First-principles data

Crystal	Symmetry	Method	Result
NdPt (010)	Cmcm	r2SCAN	work function 2.68 eV
Si: silicon with 1 C, 1 O and 1 H added, in charge state −1, structure 300c53	-	PBEsol	energy from the start -0.70 eV